Simulation summary

## tetragonal ZnCuAgSiTe4 in I-4, nonmagnetic calculation
HSE06 hybrid DFT results
theoretical lowest direct bandgap: 1.46 eV
D_calc: 5.64 g cm⁻³